{"formula": "TiSn4", "sg": "Cmmm, No. 65", "xc": "HISS+SOC", "theoretical bandgap energy [eV]": 0.0}